First-principles data

Pd7In in I4/mmm
functional: DFT-LDA
calculated band gap: 0.00 eV

InGaTe3 in Cmc2_1, +3% uniaxial strain along [100]
functional: r2SCAN+D3(BJ)
first-shell Te bond distance (max.): 3.059 Å
avg. transverse strain εT: -1.053 %